First-principles data

Q: What does r2SCAN molecular dynamics give for the recoil ejection of Hf from the surface of monoclinic-phase HfO2 (-111), bare prior to replacing O with 2 Br (3.1 per square nanometre) (kick along the outward normal to the Hf atom, which has 5 Hf-O and 2 Hf-Br bonds to the surface and lies 2.43 Å below the highest atom, 1.31 nm² cell at 0 K, one trajectory after a recoil of 18.24 eV, the departing fragment being the kicked atoms with any ligands that hung on them, less any that have broken away) (remark: may be off, as the trajectory didn't conserve energy well)?
A: The normal kinetic energy of the departing fragment at 13.35 fs is 16.03 eV, the normal kinetic energy of the departing fragment at 24.68 fs is 12.34 eV, the normal kinetic energy of the departing fragment at 40.73 fs is 8.04 eV, the normal kinetic energy of the departing fragment at 58.73 fs is 5.01 eV, the normal kinetic energy of the departing fragment at 85.73 fs is 2.35 eV and the normal kinetic energy of the departing fragment at 121.73 fs is 1.19 eV.